| Formula | Case | Functional | Remark | Result |
|---|---|---|---|---|
| H-terminated GaP(001)-(2×2) | neutral Te atom on P's site, each dimer carrying one hydrogen atom, supercell area 1.18 nm² | HSE06-D3(BJ)//r²SCAN+rVV10 | r2SCAN+rVV10 missed its lab check; includes a rearrangement of the surface; its electronic state is in doubt | segregation energy from the ninth atomic layer to the top atomic layer (a covered site) (negative if favourable) -0.78 eV |
| H-covered GaP(001)-2×2 | neutral N atom on P's site, one H on each dimer, 1.18 nm² cell | RPBE//r²SCAN+rVV10 | r2SCAN+rVV10 missed its lab check | segregation energy from the ninth atomic layer to the top atomic layer (a covered site) (negative if favourable) -0.47 eV; segregation energy from the ninth atomic layer to the top atomic layer (a threefold site next to one anion) (negative if favourable) -0.16 eV; segregation energy from the ninth to the third atomic layer (negative if favourable) -0.56 eV; E_seg from atomic layer 9 to atomic layer 5 (negative if favourable) -0.03 eV; layer-9-to-layer-7 segregation energy, counting atomic layers (negative means favourable) -0.12 eV |